First-principles data

Task: estimate the r²SCAN+rVV10 result for SOCl2 on a clean silicon (100) surface, p(2×2) reconstruction with asymmetric (buckled) dimers (molecularly adsorbed at 0.85 per nm²) (remark: at best metastable, as a reacted form is lower in r2SCAN+rVV10; a bond of the surface opens).
Answer: shift in the local vacuum level above the surface upon adsorption -0.06 eV

Q: What does r²SCAN+rVV10 give for Si2H6/Si0.5Ge0.5(100)-p(2×2), bare surface, buckled dimers (molecularly adsorbed at 0.82 per nm²) (remark: one random arrangement of the alloy; at best metastable, as a reacted form is lower in r2SCAN+rVV10)?
A: The shift in the local vacuum level above the surface upon adsorption is -0.47 eV.

Q: What does r²SCAN+rVV10 give for C2H2 adsorbed on α-cristobalite SiO2(101) with 4.9 single silanols per nm² (coverage 0.61 per nm², intact) (remark: at best metastable, as a reacted form is lower in r2SCAN+rVV10)?
A: The shift in the local vacuum level above the surface upon adsorption is -0.25 eV.